| formula | space group | case | theory | result |
|---|---|---|---|---|
| GdAgS2 | I41md | - | DFT (PBEsol) | largest local spin magnetic moment μ$_{spin}$ 6.746 μB; hole conductivity effective mass (directional harmonic mean) 0.551 m0 |
| thallium cobalt trichloride (TlCoCl$_3$) | P6$_3$/mmc, no. 194 | parallel (FM) spin order | DFT-LDA | largest local spin magnetic moment μ$_{spin}$ 2.316 μB |